compound; system; functional; remark; energy change on moving the solute from a substitutional site in bulk Rh to the most stable segregation site [eV]
Zn-doped Rh Σ5 (310)[001] symmetric tilt grain boundary (fcc); 1 solute atom per 0.91 nm²; RPBE; the same calculation in r2SCAN missed its lab check; -0.14